Simulation summary

Calculations on HgCd₃Br₈ [R3̄m] with r2SCAN+rVV10 yield a hole mass (in the ab plane) of 2.0 m_e and a hole mass (along c) of 1.6 m_e. With r2SCAN+rVV10, we obtain for Ho2GeI2 [R-3m] a hole mass (in the ab plane) of 0.58 m_e and a hole mass (along c) of 8.4 m_e.